{"compound": "In3ScAl2N6", "space_group": "P31m", "method": "DFT (PBE)", "average electron effective mass [m_0]": 0.19}
{"compound": "GeTi3O8", "space_group": "P312", "system": "-3% uniaxial strain along [0001]", "method": "r2SCAN meta-GGA", "average electron effective mass [m_0]": 1.64}